Compound; Space group; Method; Remark; Result
SiP; C2/m; r²SCAN+D3(BJ); -; shortest interatomic distance involving Si 2.251 Å
HfFeCd4; F-43m; DFT-PBEsol; "not the ground state; without LO-TO splitting"; ω_max(Γ) 280 cm⁻¹